DFT results

* a single P adatom on Ir(100): r2SCAN+rVV10 shortest distance to an Ir atom at the transition state of the lowest-barrier hop 2.21 angstrom, height above the topmost atom of the clean surface at the saddle point of the lowest-barrier hop 1.80 angstrom, Bader charge in the transition state (TS) of the easiest hop 0.26 e, Hirshfeld spin moment (absolute value) of the diffusing adatom at the top of the lowest hopping barrier 0.00 Bohr magnetons